{"compound": "Heusler ScAg2In", "method": "DFT (r2SCAN)", "density [g/cm³]": 8.14, "energy above competing phases [meV/atom]": -34, "cohesive energy [eV/atom]": 3.37, "states at Fermi level [per eV per atom]": 0.38}
{"compound": "Sr3Ir", "space_group": "Cmcm, #63", "method": "DFT (r2SCAN)", "density [g/cm³]": 5.15, "energy above competing phases [meV/atom]": 48, "cohesive energy [eV/atom]": 3.30, "states at Fermi level [per eV per atom]": 0.58}
{"compound": "SrLa2Te4", "space_group": "I-42d, #122", "method": "DFT (r2SCAN)", "density [g/cm³]": 6.17, "energy above competing phases [meV/atom]": 11, "cohesive energy [eV/atom]": 4.60}
{"compound": "GaAlN2", "space_group": "P3m1, #156", "method": "r2SCAN+rVV10", "density [g/cm³]": 4.77, "energy above competing phases [meV/atom]": 8, "cohesive energy [eV/atom]": 5.28}